DFT results

PSSi2TaZr [No. 11] by r²SCAN → magnetic moment 0.0 μB/atom
AlOsRu6Ti6 [No. 12] by r²SCAN → magnetic moment 0.0 μB/atom
As8Fe3Mn [No. 10] by r²SCAN → magnetic moment 0.0 μB/atom
CrB-type BTi by r²SCAN → magnetic moment 0.0 μB/atom
spinel Sc2Se4Zn by r2SCAN+rVV10 → magnetic moment 0.0 μB/atom
Sn2Ge2O7 [P-1] by r²SCAN → magnetic moment 0.0 μB/atom
chalcopyrite CuGaS2 by HSE → magnetic moment 0.0 μB/atom
HfZr2TaC2N2 [Cmmm] by r²SCAN → magnetic moment 0.0 μB/atom
GaTa3 [No. 129] by r²SCAN → magnetic moment 0.0 μB/atom
As2BaGeO6 [No. 205] by r²SCAN → magnetic moment 0.0 μB/atom
BaNO5ScSrW [No. 44] by r²SCAN → magnetic moment 0.0 μB/atom
schafarzikite-type MgO4Sb2 by r²SCAN → magnetic moment 0.0 μB/atom
COTi3 [No. 151] by r²SCAN → magnetic moment 0.0 μB/atom
Ga2Ir5Ta [No. 139] by r²SCAN → magnetic moment 0.0 μB/atom
KGaZrSe4 [C2/m] by HSE → magnetic moment 0.0 μB/atom
As2Cs2HfNi [No. 115] by r2SCAN+rVV10 (remark: the magnetic order is undecided) → magnetic moment 0.0 μB/atom
Nd3Ni3Sb4 [No. 220] by r²SCAN (remark: 4f moments left out) → magnetic moment 0.0 μB/atom
Al2As5Ga4Sb [No. 156] by r2SCAN+rVV10 → magnetic moment 0.0 μB/atom
Cs2BaIn4B4N4 [P-6m2] by r2SCAN+rVV10 → magnetic moment 0.0 μB/atom
BiCdClO2 [No. 99] by r2SCAN+D4 → magnetic moment 0.0 μB/atom
As12Hg4Mg8PbSr5 [No. 12] by r2SCAN+rVV10 → magnetic moment 0.0 μB/atom
MgO4V3 [No. 139] by r2SCAN+U → magnetic moment 0.0 μB/atom
Mg5NiO8Pt2 [No. 123] by r2SCAN+U → magnetic moment 0.0 μB/atom
YAl15N16 [P-42m] by r²SCAN → magnetic moment 0.0 μB/atom
Hf3KN5Sc [No. 160] by r²SCAN → magnetic moment 0.0 μB/atom
CoAl3O6 [R-3c] by r2SCAN+U → magnetic moment 0.0 μB/atom
LaSSeY [No. 160] by GGA-PBEsol → magnetic moment 0.0 μB/atom
Ba2O7Pa2 [No. 227] by r2SCAN+rVV10 → magnetic moment 0.0 μB/atom
C4MoTaTi2 [No. 194] by r²SCAN → magnetic moment 0.0 μB/atom
IO12SbZn6 [No. 148] by r2SCAN+rVV10 → magnetic moment 0.0 μB/atom
Ga2Mg5Se28Zn21 [No. 8] by r2SCANh → magnetic moment 0.0 μB/atom
LaO4Pa [No. 88] by HSE → magnetic moment 0.0 μB/atom